Simulation summary

- a 5-layer stack of WS2 in AbA BaB CbC BcB CbC stacking, sites lettered from the bottom, anions in capitals: HSE06 on r2SCAN+rVV10 geometries (remark: not checked against measurements) conduction band minimum relative to the vacuum above (at 0.53 of the way from Γ to K) -3.826 eV, share of the conduction band minimum on layer 1 from the bottom 4 %, share of the conduction band minimum on layer 2 from the bottom 14 %, share of the conduction band minimum on layer 3 from the bottom 33 %, share of the conduction band minimum on layer 4 from the bottom 35 %, share of the conduction band minimum on layer 5 from the bottom 14 %
- 5-layer stack of BN in Ab Bc Cb Ba Ac stacking, stacking sequence read from the bottom up, capital letters denote anions: r2SCAN+rVV10 (remark: not checked against measurements) conduction band minimum relative to the vacuum above (at M) -1.061 eV, share of the conduction band minimum on layer 1 from the bottom 3 %, share of the conduction band minimum on layer 2 from the bottom 12 %, share of the conduction band minimum on layer 3 from the bottom 27 %, share of the conduction band minimum on layer 4 from the bottom 33 %, share of the conduction band minimum on layer 5 from the bottom 25 %
- WSe2 (5 layers, AbA BcB CaC AbA BcB stacking order), stacking sequence read from the bottom up, capital letters denote anions: HSE06 on r2SCAN+rVV10 geometries (remark: not checked against measurements) conduction band minimum relative to the vacuum above (at 0.56 of the way from Γ to K) -3.699 eV, share of the conduction band minimum on layer 1 from the bottom 23 %, share of the conduction band minimum on layer 2 from the bottom 38 %, share of the conduction band minimum on layer 3 from the bottom 27 %, share of the conduction band minimum on layer 4 from the bottom 10 %, share of the conduction band minimum on layer 5 from the bottom 2 %
- a 5-layer stack of MoS2 in AbA BcB CaC AbA BcB stacking, sites lettered from the bottom, anions in capitals: HSE06 on r2SCAN+rVV10 geometries (remark: not checked against measurements) conduction band minimum relative to the vacuum above (at K) -4.419 eV, share of the conduction band minimum on layer 1 from the bottom 100 %, share of the conduction band minimum on layer 2 from the bottom 0.00 %, share of the conduction band minimum on layer 3 from the bottom 0.00 %, share of the conduction band minimum on layer 4 from the bottom 0.00 %, share of the conduction band minimum on layer 5 from the bottom 0.00 %